Simulation summary

Si3Ge (P-4m2) with Bi on 2.08% of the Ge sites (2.5×10²⁰ cm⁻³), ordered alloy, periodic array of neutral dopants, at the undoped r2SCAN lattice, no spin-orbit coupling
functional: r²SCAN
remark: not checked against measurements
doping-induced valence band edge shift (aligned at the host cores): -0.009 eV
band-unfolding weight of the VBM state: 100 %
projection of the VBM state onto Bi: 0.8 %
CBM energy of the doped crystal relative to the pristine CBM, after alignment at the host cores: -0.088 eV
Bloch spectral weight of the CB edge: 93 %
fraction of the conduction band edge state on bismuth: 4.7 %

SiGe (F-43m) with Al replacing 3.7% of the Si atoms (8.7×10²⁰ cm⁻³), ordered alloy phase, periodic dopants in the neutral charge state, undoped r2SCAN lattice vectors, spin-orbit effects omitted
functional: r²SCAN
remark: not checked against measurements
doping-induced valence band edge shift (aligned at the host cores): 0.128 eV
band-unfolding weight of the VBM state: 94 %
projection of the VBM state onto Al: 2.7 %
CBM energy of the doped crystal relative to the pristine CBM, after alignment at the host cores: 0.063 eV
Bloch spectral weight of the CB edge: 99 %
fraction of the conduction band edge state on aluminum: 1.0 %

ZnO (P63mc) with Y on 2.78% of the Zn sites (1.2×10²¹ cm⁻³), periodic array of neutral dopants, at the undoped r2SCAN lattice, no spin-orbit coupling
functional: LAK on r²SCAN geometries
remark: not checked against measurements
doping-induced valence band edge shift (aligned at the host cores): -0.018 eV
band-unfolding weight of the VBM state: 90 %
projection of the VBM state onto Y: 0.1 %
CBM energy of the doped crystal relative to the pristine CBM, after alignment at the host cores: 0.028 eV
Bloch spectral weight of the CB edge: 96 %
fraction of the conduction band edge state on yttrium: 1.8 %

monoclinic β-Ga2O3 (C2/m) with 2.5% of the Ga atoms replaced by Sb (9.5×10²⁰ cm⁻³), charge-neutral periodic doping, site bonded to 6 oxygen atoms, cell fixed to the undoped r2SCAN lattice, dopant site symmetry m, no spin-orbit interaction
functional: HSE06 on r²SCAN geometries
remark: not checked against measurements
doping-induced valence band edge shift (aligned at the host cores): -0.013 eV
band-unfolding weight of the VBM state: 97 %
projection of the VBM state onto Sb: 0.1 %

Te-doped Si (Fd-3m, 3.12 at.% substitutional Te, 1.5×10²¹ cm⁻³), neutral dopants in a periodic supercell, undoped r2SCAN lattice parameters, without SOC
functional: HSE06 on r²SCAN geometries
remark: not checked against measurements
doping-induced valence band edge shift (aligned at the host cores): -0.172 eV
band-unfolding weight of the VBM state: 96 %
projection of the VBM state onto Te: 5.6 %
CBM energy of the doped crystal relative to the pristine CBM, after alignment at the host cores: -0.396 eV
Bloch spectral weight of the CB edge: 72 %
fraction of the conduction band edge state on tellurium: 14 %

ZnO (P63mc) with In on 1.39% of the Zn sites (5.9×10²⁰ cm⁻³), periodic array of neutral dopants, at the undoped r2SCAN lattice, no spin-orbit coupling
functional: r²SCAN
remark: not checked against measurements
doping-induced valence band edge shift (aligned at the host cores): -0.014 eV
band-unfolding weight of the VBM state: 98 %
projection of the VBM state onto In: 0.0 %
CBM energy of the doped crystal relative to the pristine CBM, after alignment at the host cores: -0.084 eV
Bloch spectral weight of the CB edge: 98 %
fraction of the conduction band edge state on indium: 3.7 %

heavily P-doped 4H-SiC (P6_3mc) with 2.08% substitution on the Si sublattice (1.0×10²¹ cm⁻³), neutral dopants periodically arranged on quasi-cubic sites (4 C neighbors, symmetry 3m), undoped lattice constants from r2SCAN, SOC omitted
functional: LAK on r²SCAN geometries
remark: not checked against measurements; another form is close in energy, and other methods may prefer it
doping-induced valence band edge shift (aligned at the host cores): -0.035 eV
band-unfolding weight of the VBM state: 99 %
projection of the VBM state onto P: 0.5 %
CBM energy of the doped crystal relative to the pristine CBM, after alignment at the host cores: -0.062 eV
Bloch spectral weight of the CB edge: 99 %
fraction of the conduction band edge state on phosphorus: 3.8 %

Ge (Fd-3m) with P on 0.781% of the Ge sites (3.4×10²⁰ cm⁻³), periodic array of neutral dopants, at the undoped r2SCAN lattice, no spin-orbit coupling, conduction band edge taken at L
functional: TASK on r²SCAN geometries
remark: not checked against measurements
doping-induced valence band edge shift (aligned at the host cores): -0.035 eV
band-unfolding weight of the VBM state: 99 %
projection of the VBM state onto P: 0.5 %
CBM energy of the doped crystal relative to the pristine CBM, after alignment at the host cores: -0.066 eV
Bloch spectral weight of the CB edge: 95 %
fraction of the conduction band edge state on phosphorus: 1.6 %

SiGe (F-43m) with N on 0.926% of the Si sites (2.2×10²⁰ cm⁻³), ordered alloy, periodic array of neutral dopants, at the undoped r2SCAN lattice, no spin-orbit coupling
functional: LAK on r²SCAN geometries
remark: not checked against measurements
doping-induced valence band edge shift (aligned at the host cores): -0.016 eV
band-unfolding weight of the VBM state: 98 %
projection of the VBM state onto N: 0.5 %
E_v(minority spin) − E_v(majority spin): 0.003 eV
CBM energy of the doped crystal relative to the pristine CBM, after alignment at the host cores: 0.015 eV
Bloch spectral weight of the CB edge: 93 %

Si3Ge (P-4m2) with Sn on 6.25% of the Ge sites (7.5×10²⁰ cm⁻³), ordered alloy, periodic array of neutral dopants, at the undoped r2SCAN lattice, no spin-orbit coupling
functional: r²SCAN
remark: not checked against measurements
doping-induced valence band edge shift (aligned at the host cores): 0.025 eV
band-unfolding weight of the VBM state: 99 %
projection of the VBM state onto Sn: 3.4 %
CBM energy of the doped crystal relative to the pristine CBM, after alignment at the host cores: -0.005 eV
Bloch spectral weight of the CB edge: 99 %
fraction of the conduction band edge state on tin: 3.2 %

P6_3mc ZnO with a substitutional Al_Zn concentration of 8.8×10²⁰ cm⁻³ (2.08% of Zn sites), neutral dopants in a periodic supercell, undoped r2SCAN lattice parameters, without SOC
functional: LAK on r²SCAN geometries
remark: not checked against measurements
doping-induced valence band edge shift (aligned at the host cores): -0.035 eV
band-unfolding weight of the VBM state: 92 %
projection of the VBM state onto Al: 0.0 %
CBM energy of the doped crystal relative to the pristine CBM, after alignment at the host cores: -0.031 eV
Bloch spectral weight of the CB edge: 100 %
fraction of the conduction band edge state on aluminum: 0.7 %

SnO2 (P42/mnm) with Cl on 3.12% of the O sites (1.7×10²¹ cm⁻³), periodic array of neutral dopants, at the undoped r2SCAN lattice, site symmetry mm2, no spin-orbit coupling
functional: TASK on r²SCAN geometries
remark: not checked against measurements; another form is close in energy, and other methods may prefer it
doping-induced valence band edge shift (aligned at the host cores): -0.031 eV
band-unfolding weight of the VBM state: 94 %
projection of the VBM state onto Cl: 2.1 %
CBM energy of the doped crystal relative to the pristine CBM, after alignment at the host cores: -0.078 eV
Bloch spectral weight of the CB edge: 97 %
fraction of the conduction band edge state on chlorine: 1.6 %

P6_3mc GaN with a substitutional Mg_Ga concentration of 6.1×10²⁰ cm⁻³ (1.39% of Ga sites), neutral dopants in a periodic supercell, undoped r2SCAN lattice parameters, without SOC
functional: r²SCAN
remark: not checked against measurements
doping-induced valence band edge shift (aligned at the host cores): 0.043 eV
band-unfolding weight of the VBM state: 92 %
projection of the VBM state onto Mg: 0.3 %
CBM energy of the doped crystal relative to the pristine CBM, after alignment at the host cores: 0.050 eV
Bloch spectral weight of the CB edge: 99 %
fraction of the conduction band edge state on magnesium: 0.1 %

SiGe (F-43m) with C replacing 0.926% of the Si atoms (2.2×10²⁰ cm⁻³), ordered alloy phase, periodic dopants in the neutral charge state, undoped r2SCAN lattice vectors, spin-orbit effects omitted
functional: LAK on r²SCAN geometries
remark: not checked against measurements
doping-induced valence band edge shift (aligned at the host cores): -0.002 eV
band-unfolding weight of the VBM state: 99 %
projection of the VBM state onto C: 0.4 %
CBM energy of the doped crystal relative to the pristine CBM, after alignment at the host cores: 0.001 eV
Bloch spectral weight of the CB edge: 99 %
fraction of the conduction band edge state on carbon: 0.5 %

F-doped SnO2 (P42/mnm, 3.12% of O sites substituted, 1.7×10²¹ cm⁻³), neutral dopants in a periodic supercell, undoped r2SCAN lattice parameters, without SOC
functional: LAK on r²SCAN geometries
remark: not checked against measurements
doping-induced valence band edge shift (aligned at the host cores): -0.069 eV
band-unfolding weight of the VBM state: 95 %
projection of the VBM state onto F: 0.2 %
CBM energy of the doped crystal relative to the pristine CBM, after alignment at the host cores: -0.153 eV
Bloch spectral weight of the CB edge: 99 %
fraction of the conduction band edge state on fluorine: 0.7 %

P63mc 4H-SiC with 0.781% substitution of Si by Sb (3.8×10²⁰ cm⁻³), dopants: neutral and periodic, site: hexagonal, neighbors: 4 C, lattice: undoped r2SCAN, site symmetry: 3m, SOC: off
functional: TASK on r²SCAN geometries
remark: not checked against measurements; another form is close in energy, and other methods may prefer it
doping-induced valence band edge shift (aligned at the host cores): -0.016 eV
band-unfolding weight of the VBM state: 100 %
projection of the VBM state onto Sb: 0.2 %
CBM energy of the doped crystal relative to the pristine CBM, after alignment at the host cores: -0.047 eV
Bloch spectral weight of the CB edge: 97 %
fraction of the conduction band edge state on antimony: 3.9 %

Pb-doped Si (Fd-3m, 3.12 at.% substitutional Pb, 1.5×10²¹ cm⁻³), neutral dopants in a periodic supercell, undoped r2SCAN lattice parameters, without SOC
functional: LAK on r²SCAN geometries
remark: not checked against measurements
doping-induced valence band edge shift (aligned at the host cores): 0.138 eV
band-unfolding weight of the VBM state: 90 %
projection of the VBM state onto Pb: 9.6 %
CBM energy of the doped crystal relative to the pristine CBM, after alignment at the host cores: -0.013 eV
Bloch spectral weight of the CB edge: 95 %
fraction of the conduction band edge state on lead: 5.9 %

Ge-doped Si (Fd-3m, 9.2×10²⁰ cm⁻³, 1.85 at.% substitutional Ge), neutral dopants in a periodic supercell, undoped r2SCAN lattice parameters, without SOC
functional: LAK on r²SCAN geometries
remark: not checked against measurements
doping-induced valence band edge shift (aligned at the host cores): 0.014 eV
band-unfolding weight of the VBM state: 100 %
projection of the VBM state onto Ge: 3.2 %
CBM energy of the doped crystal relative to the pristine CBM, after alignment at the host cores: 0.005 eV
Bloch spectral weight of the CB edge: 100 %
fraction of the conduction band edge state on germanium: 2.0 %

heavily titanium-doped ZnO (P63mc, 6.25% of the zinc replaced, 2.6×10²¹ dopant atoms/cm³), neutral dopants in a periodic supercell, undoped r2SCAN lattice parameters, without SOC
functional: HSE06 on r²SCAN geometries
remark: not checked against measurements
doping-induced valence band edge shift (aligned at the host cores): -0.044 eV
band-unfolding weight of the VBM state: 75 %
projection of the VBM state onto Ti: 0.2 %
E_v(minority spin) − E_v(majority spin): 0.012 eV
CBM energy of the doped crystal relative to the pristine CBM, after alignment at the host cores: -0.214 eV
Bloch spectral weight of the CB edge: 97 %

InGaZnO4 (space group R3m) doped with 3.1×10²¹ cm⁻³ W on 25% of the Ga sites, ordered uncharged dopants of point symmetry m, crystal with separate gallium and zinc layers, r2SCAN-optimized lattice of the undoped material, spin-orbit effects ignored
functional: LAK on r²SCAN geometries
remark: not checked against measurements; another form is close in energy, and other methods may prefer it; its carriers are neither clearly free nor bound
doping-induced valence band edge shift (aligned at the host cores): -0.097 eV
band-unfolding weight of the VBM state: 92 %
projection of the VBM state onto W: 1.1 %
E_v(minority spin) − E_v(majority spin): 0.056 eV

P-doped SnO2 (P42/mnm, 4.17% of Sn sites substituted, 1.1×10²¹ cm⁻³), neutral dopants in a periodic supercell, undoped r2SCAN lattice parameters, without SOC
functional: HSE06 on r²SCAN geometries
remark: not checked against measurements
doping-induced valence band edge shift (aligned at the host cores): 0.108 eV
band-unfolding weight of the VBM state: 86 %
projection of the VBM state onto P: 0.0 %
CBM energy of the doped crystal relative to the pristine CBM, after alignment at the host cores: -0.326 eV
Bloch spectral weight of the CB edge: 96 %
fraction of the conduction band edge state on phosphorus: 2.6 %

monoclinic β-Ga2O3 (C2/m) with 2.5% of the Ga atoms replaced by Zr (9.5×10²⁰ cm⁻³), dopants: neutral and periodic, site neighbors: 6 O, lattice: undoped r2SCAN, SOC: off
functional: r²SCAN
remark: not checked against measurements
doping-induced valence band edge shift (aligned at the host cores): -0.040 eV
band-unfolding weight of the VBM state: 96 %
projection of the VBM state onto Zr: 0.0 %
CBM energy of the doped crystal relative to the pristine CBM, after alignment at the host cores: 0.040 eV
Bloch spectral weight of the CB edge: 97 %
fraction of the conduction band edge state on zirconium: 0.5 %

heavily germanium-doped GaN (P63mc, 6.25% of the gallium replaced, 2.7×10²¹ dopant atoms/cm³), neutral dopants in a periodic supercell, undoped r2SCAN lattice parameters, without SOC
functional: TASK on r²SCAN geometries
remark: not checked against measurements
doping-induced valence band edge shift (aligned at the host cores): -0.078 eV
band-unfolding weight of the VBM state: 92 %
projection of the VBM state onto Ge: 0.3 %
CBM energy of the doped crystal relative to the pristine CBM, after alignment at the host cores: -0.323 eV
Bloch spectral weight of the CB edge: 94 %
fraction of the conduction band edge state on germanium: 7.7 %

Mo-doped SnO2 (P42/mnm, 4.17% of Sn sites substituted, 1.1×10²¹ cm⁻³), neutral dopants in a periodic supercell, undoped r2SCAN lattice parameters, without SOC
functional: r²SCAN
remark: not checked against measurements; dopant states pin the Fermi level, so the carrier count is an estimate
doping-induced valence band edge shift (aligned at the host cores): -0.006 eV
band-unfolding weight of the VBM state: 100 %
projection of the VBM state onto Mo: 0.0 %
E_v(minority spin) − E_v(majority spin): 0.005 eV
CBM energy of the doped crystal relative to the pristine CBM, after alignment at the host cores: 0.143 eV
Bloch spectral weight of the CB edge: 95 %

InGaZnO4 (space group R3m) doped with 1.4×10²¹ cm⁻³ Ta on 11.1% of the In sites, ordered uncharged dopants in a crystal with separate gallium and zinc layers, r2SCAN-optimized lattice of the undoped material, spin-orbit effects ignored
functional: r²SCAN
remark: not checked against measurements; its carriers are neither clearly free nor bound
doping-induced valence band edge shift (aligned at the host cores): 0.025 eV
band-unfolding weight of the VBM state: 98 %
projection of the VBM state onto Ta: 0.1 %
CBM energy of the doped crystal relative to the pristine CBM, after alignment at the host cores: -0.020 eV
Bloch spectral weight of the CB edge: 98 %
fraction of the conduction band edge state on tantalum: 1.7 %

In-doped SiGe (F-43m, 6.25% of Si sites substituted, 1.5×10²¹ cm⁻³), ordered alloy phase, periodic dopants in the neutral charge state, undoped r2SCAN lattice vectors, spin-orbit effects omitted
functional: LAK on r²SCAN geometries
remark: not checked against measurements
doping-induced valence band edge shift (aligned at the host cores): 0.302 eV
band-unfolding weight of the VBM state: 84 %
projection of the VBM state onto In: 8.6 %
CBM energy of the doped crystal relative to the pristine CBM, after alignment at the host cores: 0.103 eV
Bloch spectral weight of the CB edge: 96 %
fraction of the conduction band edge state on indium: 2.6 %

SnO2 (P42/mnm) with Bi on 4.17% of the Sn sites (1.1×10²¹ cm⁻³), periodic array of neutral dopants, at the undoped r2SCAN lattice, no spin-orbit coupling
functional: TASK on r²SCAN geometries
remark: not checked against measurements; its carriers are neither clearly free nor bound
doping-induced valence band edge shift (aligned at the host cores): -0.015 eV
band-unfolding weight of the VBM state: 99 %
projection of the VBM state onto Bi: 0.0 %
E_v(minority spin) − E_v(majority spin): 0.027 eV

Si3Ge (P-4m2) with N on 12.5% of the Ge sites (1.5×10²¹ cm⁻³), ordered alloy, periodic array of neutral dopants, at the undoped r2SCAN lattice, site symmetry m, no spin-orbit coupling
functional: TASK on r²SCAN geometries
remark: not checked against measurements; another form is close in energy, and other methods may prefer it
doping-induced valence band edge shift (aligned at the host cores): -0.106 eV
band-unfolding weight of the VBM state: 78 %
projection of the VBM state onto N: 3.4 %
E_v(minority spin) − E_v(majority spin): -0.027 eV
CBM energy of the doped crystal relative to the pristine CBM, after alignment at the host cores: -0.072 eV
Bloch spectral weight of the CB edge: 53 %

Si3Ge (P-4m2) containing 1.5×10²¹ Te atoms/cm³ in place of 12.5% of the Ge atoms, ordered alloy phase, periodic dopants in the neutral charge state, undoped r2SCAN lattice vectors, spin-orbit effects omitted
functional: HSE06 on r²SCAN geometries
remark: not checked against measurements
doping-induced valence band edge shift (aligned at the host cores): -0.167 eV
band-unfolding weight of the VBM state: 96 %
projection of the VBM state onto Te: 5.2 %
CBM energy of the doped crystal relative to the pristine CBM, after alignment at the host cores: -0.666 eV
Bloch spectral weight of the CB edge: 78 %
fraction of the conduction band edge state on tellurium: 12 %

heavily gallium-doped In2O3 (Ia-3) with 6.25% indium-site substitution (1.9×10²¹ cm⁻³), ordered neutral dopants, site CN = 6 (O neighbors), undoped-host lattice (r2SCAN), site sym. -3, w/o SOC
functional: HSE06 on r²SCAN geometries
remark: not checked against measurements; another form is close in energy, and other methods may prefer it
doping-induced valence band edge shift (aligned at the host cores): 0.034 eV
band-unfolding weight of the VBM state: 96 %
projection of the VBM state onto Ga: 0.5 %
CBM energy of the doped crystal relative to the pristine CBM, after alignment at the host cores: -0.015 eV
Bloch spectral weight of the CB edge: 100 %
fraction of the conduction band edge state on gallium: 3.5 %

SnO2 (P42/mnm) with H on 2.08% of the O sites (1.1×10²¹ cm⁻³), periodic array of neutral dopants, at the undoped r2SCAN lattice, no spin-orbit coupling
functional: TASK on r²SCAN geometries
remark: not checked against measurements
doping-induced valence band edge shift (aligned at the host cores): -0.052 eV
band-unfolding weight of the VBM state: 95 %
projection of the VBM state onto H: 0.0 %
CBM energy of the doped crystal relative to the pristine CBM, after alignment at the host cores: 0.170 eV
Bloch spectral weight of the CB edge: 95 %
fraction of the conduction band edge state on hydrogen: 1.8 %

heavily P-doped 4H-SiC (P6_3mc) with 6.25% substitution on the C sublattice (3.0×10²¹ cm⁻³), dopants: neutral and periodic, site: hexagonal, neighbors: 4 Si, lattice: undoped r2SCAN, site symmetry: 3m, SOC: off
functional: HSE06 on r²SCAN geometries
remark: not checked against measurements; another form is close in energy, and other methods may prefer it; its carriers are neither clearly free nor bound
doping-induced valence band edge shift (aligned at the host cores): 0.356 eV
band-unfolding weight of the VBM state: 62 %
projection of the VBM state onto P: 28 %